Calculated properties

At the hybrid DFT (HSE06) level, Ba_Sr (site 2 of 2) in strontium scandium tantalum oxide (Sr₃ScTa₂O₉) (space group P-3m1) (1 out of 6) shows a substitution energy E_sub of -0.06 eV. According to hybrid DFT (HSE06), N substituting for C (next to 2 Ge and 2 Sn) in SnGe5C2 (space group Cm) (1 in 8) (remark: doubtful: it includes the strain energy of another functional's geometry) has a substitution energy E_sub of 0.01 eV. According to DFT (r2SCAN), Ag substituting for Zn in zinc-blende ZnSe (space group F-43m) (1 in 16) has a substitution energy E_sub of 2.19 eV. According to DFT (r2SCAN), Ti substituting for Sn in Sc3SnO (space group C2/m) (1 in 6) has a substitution energy E_sub of 1.53 eV.